{"formula": "orthorhombic ClI3MgRb2", "sg": "No. 71", "xc": "r2SCAN", "mean electronic relative permittivity": 3.032, "long-wavelength refractive index (mean over directions)": 1.741}
{"formula": "orthorhombic Al4O10SiZr", "sg": "No. 38", "xc": "PBEsol", "mean electronic relative permittivity": 3.454, "long-wavelength refractive index (mean over directions)": 1.859}
{"formula": "monoclinic BiHgOSe", "sg": "No. 5", "xc": "PBEsol", "remark": "doubtful: differences from other cells or methods may come from unequal k-meshes, smearings or other settings", "mean electronic relative permittivity": 12.26}
{"formula": "monoclinic Al3AsInSb3", "sg": "No. 8", "xc": "PBEsol", "remark": "doubtful", "mean electronic relative permittivity": 12.69, "long-wavelength refractive index (mean over directions)": 3.562}
{"formula": "Tl2ZrBr6", "sg": "C2/m", "xc": "PBEsol", "mean electronic relative permittivity": 4.865, "long-wavelength refractive index (mean over directions)": 2.206}
{"formula": "Zr3GeO8", "sg": "I-42m", "xc": "r2SCAN+D3(BJ)", "mean electronic relative permittivity": 4.781, "long-wavelength refractive index (mean over directions)": 2.187, "birefringence (extraordinary less ordinary index)": -0.084}
{"formula": "tetragonal F4La2Se2Sr", "sg": "No. 139", "xc": "PBEsol", "remark": "doubtful", "mean electronic relative permittivity": 5.147, "long-wavelength refractive index (mean over directions)": 2.269}
{"formula": "rhombohedral Ga5InP6", "sg": "No. 146", "xc": "PBEsol", "remark": "doubtful", "mean electronic relative permittivity": 10.54, "long-wavelength refractive index (mean over directions)": 3.247}
{"formula": "trigonal OPo2Rb6", "sg": "No. 164", "xc": "PBEsol", "remark": "doubtful", "mean electronic relative permittivity": 4.677, "long-wavelength refractive index (mean over directions)": 2.163}
{"formula": "trigonal silver aluminum sulfide", "sg": "No. 156", "case": "ε_biax = -0.75% in the (11-20) plane", "xc": "HLE16", "mean electronic relative permittivity": 5.621, "long-wavelength refractive index (mean over directions)": 2.371, "experimental value": "unstrained AgAlS2 (chalcopyrite, I-42d): refractive index 2.3"}
{"formula": "rhombohedral AlF6Rh", "sg": "No. 148", "xc": "N12", "mean electronic relative permittivity": 2.795, "long-wavelength refractive index (mean over directions)": 1.672, "birefringence (extraordinary less ordinary index)": 0.054}
{"formula": "cubic AlPtTa", "sg": "No. 216", "xc": "EV93", "remark": "doubtful", "mean electronic relative permittivity": 21.44, "long-wavelength refractive index (mean over directions)": 4.630}
{"formula": "monoclinic In2O9Y4", "sg": "No. 8", "xc": "r2SCAN+D3(BJ)-ATM", "mean electronic relative permittivity": 4.324, "long-wavelength refractive index (mean over directions)": 2.079}
{"formula": "rhombohedral Cu2MgTe2", "sg": "No. 166", "xc": "PBEsol", "remark": "doubtful", "mean electronic relative permittivity": 12.76, "long-wavelength refractive index (mean over directions)": 3.571}
{"formula": "SrPdO3", "sg": "C2/m", "case": "+2% biaxial strain in the (010) plane", "xc": "r2SCAN+D3(BJ)", "mean electronic relative permittivity": 5.517, "long-wavelength refractive index (mean over directions)": 2.349}
{"formula": "SrSn2Te3", "sg": "P-3m1", "xc": "PBEsol", "remark": "doubtful", "mean electronic relative permittivity": 17.60, "long-wavelength refractive index (mean over directions)": 4.195}
{"formula": "K6OTe2", "sg": "Fm-3m", "xc": "r2SCAN+D3(BJ)-ATM", "mean electronic relative permittivity": 3.808, "long-wavelength refractive index (mean over directions)": 1.952, "birefringence (extraordinary less ordinary index)": 0.000}
{"formula": "monoclinic fergusonite lutetium niobate", "case": "+1.6% [100] uniaxial strain", "xc": "r2SCAN+D3(BJ)-ATM", "mean electronic relative permittivity": 4.600, "long-wavelength refractive index (mean over directions)": 2.145}
{"formula": "monoclinic CuKMgSe2", "sg": "No. 13", "case": "P = 4 GPa", "xc": "PBEsol", "mean electronic relative permittivity": 5.848, "long-wavelength refractive index (mean over directions)": 2.418}
{"formula": "monoclinic As4CsMg3RbSi", "sg": "No. 3", "xc": "r2SCAN", "mean electronic relative permittivity": 6.260, "long-wavelength refractive index (mean over directions)": 2.502}
{"formula": "rhombohedral GePd2SiTi2", "sg": "No. 160", "case": "ε_biax = +1.2% in the (0001) plane", "xc": "PBEsol", "remark": "doubtful", "mean electronic relative permittivity": 21.38, "long-wavelength refractive index (mean over directions)": 4.623}
{"formula": "tetragonal Ga4GeO4", "sg": "No. 82", "xc": "LDA", "remark": "doubtful", "mean electronic relative permittivity": 6.734, "long-wavelength refractive index (mean over directions)": 2.595}
{"formula": "triclinic K2SSe5Sn2", "sg": "No. 1", "xc": "PBEsol", "remark": "doubtful", "mean electronic relative permittivity": 6.830, "long-wavelength refractive index (mean over directions)": 2.613}
{"formula": "InScO3", "sg": "Imma", "xc": "PBEsol", "mean electronic relative permittivity": 5.236, "long-wavelength refractive index (mean over directions)": 2.288, "lowest optical phonon at the zone centre (negative if imaginary) [cm⁻¹]": -34.71}